Experiment gives LiTaO3 (hexagonal, R3c) a formation enthalpy of -1419.2 kJ/mol (298 K). Experiment gives LiTaO3 (trigonal, R3c) a density of 7.45 g/cm³ (single crystal, 298 K). LiTaO<sub>3</sub> (lithium tantalate) in Cmcm, No. 63 was studied in DFT-r2SCAN, where its energy above hull equals 51 meV/atom, its cohesive energy equals 6.51 eV/atom, its density equals 7.24 g/cm³ and its formation energy with spin-orbit coupling equals -2.892 eV/atom.
Eu2CmTaO6 in P21/c was studied in DFT-r2SCAN, where its sizes of spin moments (with spin-orbit coupling, Eu) equals 6.62 μB, its sizes of spin moments (with spin-orbit coupling, Cm) equals 0.94 μB and its net spin moment (with spin-orbit coupling) equals 14.86 μB per formula unit.